Computed values

## RuCuAl3(110) slab (space group I4mm), 8.8 Å thin film
DFT-HSE06 results
theoretical band gap: 0.00 eV

## ScHfP2(10-10) slab (space group R-3m), 4.2 Å thin film
DFT-PBEsol results
theoretical band gap: 0.00 eV

## ordered Cs0.5Rb0.5AgBr3 (space group I-4m2)
DFT-HSE06 results
theoretical band gap: 0.00 eV

## ordered InGa0.5Al0.5S3(110) slab (space group C2/c), 8.3 Å thin film
BLYP results
theoretical band gap: 1.74 eV

## Co2AgCu (space group R-3m)
DFT-HSE06 results
theoretical band gap: 0.00 eV

## ordered In0.5Al0.5Se (space group Cc)
BEEF-vdW results
theoretical band gap: 0.79 eV

## Bi2SnO5 (space group Cmc21)
evGW@r2SCAN results
theoretical band gap: 3.27 eV

## ordered Zr0.5Ti0.5S2 (space group P2/m)
HSE06+D3(BJ) results
theoretical band gap: 1.02 eV

## Sr3As2 (space group P-3m1)
WC results
theoretical band gap: 0.78 eV

## SrLaIr2Ga2(11-20) slab (space group P-3m1), 8.6 Å thin film
HSEsol results
theoretical band gap: 0.00 eV

## Tl5BiTe4(010) slab (space group C2/m), 9.0 Å thin film
DFT-HSE06 results
theoretical band gap: 1.15 eV

## Au2CuSn3 (space group C2/m), (100) surface, 13.0 Å film
r2SCAN+SOC results
theoretical band gap: 0.00 eV